DFT results

formula  space group  case  functional  remark  result
interstitial Mg in amorphous WN  -  geometry-optimized from the largest cavities, site average  r²SCAN  a learned potential made the glass  QTAIM charge of Mg at the equilibrium position 1.72 e; QTAIM atomic volume of Mg at the equilibrium position 4.9 Å^3; local magnetic moment of Mg in the relaxed position 0.0 Bohr magnetons; distance from Mg to its nearest neighbor at rest 2.01 Å
Mo  Im-3m  Mg on Mo's site at the top of the slip by 1/2[1-11] on (110)  r²SCAN  -  Q_Bader(Mg), site nearest the fault plane 1.55 e; nearest-neighbor distance of Mg on the site nearest the fault plane 2.764 Å; Bader charge on Mg in the bulk-like region far from the fault 1.56 e; nearest-neighbor distance of Mg far from the fault 2.778 Å; V_rel (far from the fault) 0.8 Å^3
zinc oxide ZnO  -  Al–Mg complex (Al_Zn–Mg_Zn), charge +1, atom: Mg with 4 O at 1.95 to 2.01 Å, part of the defect  r²SCAN  -  QTAIM atomic charge of Mg in the ground state 1.66 e